DFT results

HISS + one-dimensional multiphonon theory with HSE06 coupling predicts that zinc on the silicon site (Zn_Si) in beta-Si₃N₄ (net spin moment: 1 μB for charge +1, 2 μB for charge 0) (remark: the spin is unsure; a lower electronic state was found; one vibration describes it poorly; the carrier changes its orbital on the way; other routes probably dominate; such values missed their lab check badly, and real capture can be far faster) has a direct MPE electron capture cross section at 300 K (initial charge +1) of 1.8e-20 cm².
HSE06 + one-dimensional multiphonon theory predicts that arsenic on the nitrogen site (As_N) in wurtzite GaN (net spin moment: 1 μB for charge +1, 0 μB for charge 0) (remark: near or past the s-wave limit, so it only shows fast capture; such values missed their lab check badly, and real capture can be far faster) has a direct multiphonon-emission cross section for valence-band hole capture at 300 K, q = 0 of 6.3e-14 cm², a direct multiphonon-emission cross section for valence-band hole capture at 150 K, q = 0 of 9.4e-14 cm², a direct multiphonon-emission cross section for valence-band hole capture at 450 K, q = 0 of 4.7e-14 cm², a hole trapping coefficient at 300 K via direct multiphonon emission, trap charge state 0 prior to capture of 6.3e-07 cm³/s and an activation energy of the hole capture cross section near 300 K for charge state 0 of -0.02 eV.
HSE06 + one-dimensional multiphonon theory predicts that Ni on In's site in bixbyite In2O3 in Ia-3 (on the In site with 6 O neighbours at a mean 2.18 Å, net spin 1 μB at charge 0 and 2 μB at charge -1) (remark: the host also self-traps holes; from an extrapolated curve; near or past the s-wave limit, so it only shows fast capture; such values missed their lab check badly, and real capture can be far faster) has a direct multiphonon-emission cross section for valence-band hole capture at 300 K, q = -1 of 2e-14 cm², a direct multiphonon-emission cross section for valence-band hole capture at 150 K, q = -1 of 2.4e-14 cm², a direct multiphonon-emission cross section for valence-band hole capture at 450 K, q = -1 of 2.1e-14 cm², a hole trapping coefficient at 300 K via direct multiphonon emission, trap charge state -1 prior to capture of 1.1e-07 cm³/s and an activation energy of the hole capture cross section near 300 K for charge state -1 of 0.00 eV.
DD-r²SCAN + one-dimensional multiphonon theory with HSE06 coupling predicts that Be on Si's site in diamond cubic Si in Fd-3m (net spin 1 μB at charge -1 and 0 μB at charge -2) (remark: other routes probably dominate; such values missed their lab check badly, and real capture can be far faster) has a direct MPE electron capture cross section at 300 K (initial charge -1) of 4.7e-22 cm².
HISS + one-dimensional multiphonon theory with HSE06 coupling gives osmium on the silicon site (Os_Si) in α-quartz SiO₂ (total spin moment of 3 μB in the -1 charge state and 2 μB in the -2 charge state, with a metastable structure in the -2 charge state) (remark: the repulsion is overstated; depends on where the coupling is taken; such values missed their lab check badly, and real capture can be far faster) a direct MPE electron capture cross section at 300 K (initial charge -1) of 1.7e-20 cm².
r²SCAN + one-dimensional multiphonon theory with HSE06 coupling predicts that a complex of a nitrogen interstitial and a hydrogen interstitial (Nᵢ–Hᵢ) in m-HfO₂ (total spin moment of 0 μB in the +2 charge state and 1 μB in the +1 charge state, with a metastable structure in the +2 charge state) (remark: a lower electronic state was found; one charge is never the lowest (negative U); one vibration describes it poorly; from an extrapolated curve; other routes probably dominate; such values missed their lab check badly, and real capture can be far faster) has a direct MPE electron capture cross section at 300 K (initial charge +2) of 1.6e-15 cm².
HSE06 + one-dimensional multiphonon theory gives rhenium on the zirconium site (Re_Zr) in monoclinic ZrO₂ in P2₁/c, monoclinic (net spin moment: 3 μB for charge 0, 2 μB for charge -1) (remark: near or past the s-wave limit, so it only shows fast capture; such values missed their lab check badly, and real capture can be far faster) a direct MPE electron capture cross section at 300 K (initial charge 0) of 3e-14 cm², a direct MPE electron capture cross section at 150 K (initial charge 0) of 4.5e-14 cm², a direct MPE electron capture cross section at 450 K (initial charge 0) of 2.2e-14 cm², a direct multiphonon electron capture coefficient at 300 K for the defect in charge state 0 of 2e-07 cm³/s and an Eσ for electron capture near 300 K, initial charge state q = 0 of -0.02 eV.
r²SCAN + one-dimensional multiphonon theory with HSE06 coupling gives a vacancy of As in zinc-blende GaAs in F-43m (net spin 1 μB at charge 0 and 0 μB at charge -1) (remark: one charge is never the lowest (negative U); one vibration describes it poorly; such values missed their lab check badly, and real capture can be far faster) a direct MPE electron capture cross section at 300 K (initial charge 0) of 6.5e-15 cm².
HSE06 + one-dimensional multiphonon theory gives ruthenium on the gallium site (Ru_Ga) in zinc-blende GaP in F-43m, cubic (net spin moment: 1 μB for charge 0, 2 μB for charge -1) (remark: the spin is unsure; from an extrapolated curve; other routes probably dominate; such values missed their lab check badly, and real capture can be far faster) a direct MPE electron capture cross section at 300 K (initial charge 0) of 6.3e-23 cm², a direct MPE electron capture cross section at 450 K (initial charge 0) of 2.8e-21 cm², a direct multiphonon electron capture coefficient at 300 K for the defect in charge state 0 of 1.2e-15 cm³/s and an Eσ for electron capture near 300 K, initial charge state q = 0 of 0.24 eV.
DD-r²SCAN + one-dimensional multiphonon theory with HSE06 coupling gives an aluminum vacancy (V_Al) in alpha-Al₂O₃ in R-3c, rhombohedral (net spin moment: 1 μB for charge -2, 0 μB for charge -3) (remark: from an extrapolated curve; near or past the s-wave limit, so it only shows fast capture; depends on where the coupling is taken; such values missed their lab check badly, and real capture can be far faster) a direct multiphonon-emission cross section for valence-band hole capture at 300 K, q = -3 of 1.3e-15 cm².
HISS + one-dimensional multiphonon theory with HSE06 coupling gives a complex of a monovacancy and a substitutional germanium dopant (V_C–Ge_C) in diamond (C) (net spin moment: 1 μB for charge +1, 2 μB for charge 0) (remark: from an extrapolated curve; other routes probably dominate; such values missed their lab check badly, and real capture can be far faster) a direct multiphonon-emission cross section for valence-band hole capture at 300 K, q = 0 of 3.1e-16 cm².
HSE06 + one-dimensional multiphonon theory gives a complex of a carbon vacancy and arsenic on the silicon site (V_C–As_Si) in 4H-SiC (on the hexagonal C and hexagonal Si sites, net moment 0 μB at charge +1 and 1 μB at charge 0) (remark: the carrier changes its orbital on the way; other routes probably dominate; such values missed their lab check badly, and real capture can be far faster) a direct multiphonon-emission cross section for valence-band hole capture at 300 K, q = 0 of 5e-24 cm², a direct multiphonon-emission cross section for valence-band hole capture at 150 K, q = 0 of 1.9e-24 cm², a direct multiphonon-emission cross section for valence-band hole capture at 450 K, q = 0 of 1.7e-23 cm², a hole trapping coefficient at 300 K via direct multiphonon emission, trap charge state 0 prior to capture of 4.5e-17 cm³/s and an activation energy of the hole capture cross section near 300 K for charge state 0 of 0.06 eV.
DD-r²SCAN + one-dimensional multiphonon theory with HSE06 coupling gives a hydrogen interstitial (Hᵢ) in zircon-type HfSiO₄ (net spin moment: 1 μB for charge 0, 0 μB for charge -1) (remark: one charge is never the lowest (negative U); one vibration describes it poorly; from an extrapolated curve; such values missed their lab check badly, and real capture can be far faster) a direct MPE electron capture cross section at 300 K (initial charge 0) of 4.8e-17 cm².
DD-r²SCAN + one-dimensional multiphonon theory with HSE06 coupling gives Re on Ga's site in InGaZnO4 in P2/m (with its cations ordered, net spin 2 μB at charge +2 and 3 μB at charge +1) (remark: from an extrapolated curve; other routes probably dominate; such values missed their lab check badly, and real capture can be far faster) a direct MPE electron capture cross section at 300 K (initial charge +2) of 8.1e-14 cm².
r²SCAN + one-dimensional multiphonon theory with HSE06 coupling predicts that gallium on the phosphorus site (Ga_P) in zinc-blende InP in F-43m, cubic (net spin moment: 3 μB for charge +1, 2 μB for charge 0) (remark: the same atoms are lower as another defect; the spin is unsure; such values missed their lab check badly, and real capture can be far faster) has a direct multiphonon-emission cross section for valence-band hole capture at 300 K, q = 0 of 2.8e-14 cm².
r²SCAN + one-dimensional multiphonon theory with HSE06 coupling gives Sn on Ge's site next to interstitial H in diamond-cubic Ge in Fd-3m (net spin 1 μB at charge 0 and 0 μB at charge -1) (remark: one charge is never the lowest (negative U); the carrier changes its orbital on the way; from an extrapolated curve; other routes probably dominate; such values missed their lab check badly, and real capture can be far faster) a direct MPE electron capture cross section at 300 K (initial charge 0) of 9.4e-18 cm².
r²SCAN + one-dimensional multiphonon theory with HSE06 coupling predicts that gallium on the hafnium site (Ga_Hf) in monoclinic ordered Hf₀.₅Zr₀.₅O₂ in Pc, monoclinic (net spin moment: 1 μB for charge 0, 0 μB for charge -1) (remark: the same atoms are lower as another defect; the host also self-traps holes; from an extrapolated curve; near or past the s-wave limit, so it only shows fast capture; such values missed their lab check badly, and real capture can be far faster) has a direct multiphonon-emission cross section for valence-band hole capture at 300 K, q = -1 of 4.8e-15 cm².
r²SCAN + one-dimensional multiphonon theory with HSE06 coupling gives a silicon vacancy (V_Si) in zinc-blende Si₀.₅Ge₀.₅ (alloy with ordered site occupancy, spin-only moment 1 μ_B at charge state +1, 0 μ_B at charge state 0) (remark: the spin is unsure; near or past the s-wave limit, so it only shows fast capture; such values missed their lab check badly, and real capture can be far faster) a direct multiphonon-emission cross section for valence-band hole capture at 300 K, q = 0 of 1.2e-14 cm².